hydroxylated monoclinic HfO2(-111), with 2.3 terminal OH and 2.3 bridging OH per nm², surface O atom (bonded to Hf, and to Si of the adsorbate; accepting an H bond from O; level with the adsorbate-free surface's top heavy atom) beside the adsorbed product of the step O-H* + SiCl4 → O-SiCl3* + HCl, coverage 0.76 per nm² by r2SCAN+rVV10 (remark: the product may have lower forms) -> bond length d(O-Hf) 2.05 Å, length of the O-Si bond to the adsorbed species 1.63 Å, H···acceptor distance of the hydrogen bond accepted from O 1.90 Å